TiCoGe (P-62m, #189) (under biaxial strain of +3.6% in the (0001) plane) was studied in PBEsol+SOC, where its net magnetic moment μ equals 0.19 μB/atom.

AuSbTe (C2/c) was studied in DFT-PBEsol (remark: doubtful: two programs disagree under PBEsol), where its V/N equals 25.8 A^3/atom.